First-principles data

## monoclinic Mn2VO4 (C2/m)
r2SCAN meta-GGA results
calculated band gap: 0.00 eV

## As2SeS2 (Pmn21)
HSE06 hybrid DFT results
calculated band gap: 1.52 eV
measured: As2SeS2 (amorphous): optical gap 2.1 eV

## orthorhombic BaCeW2N6 (Amm2)
r2SCAN meta-GGA results
density: 8.61 g/cm³
energy above competing phases: -19 meV/atom
cohesive energy: 6.11 eV/atom

## Ga3MoO6 (P21/m)
r2SCAN+U results
net moment: 0.00 μB/atom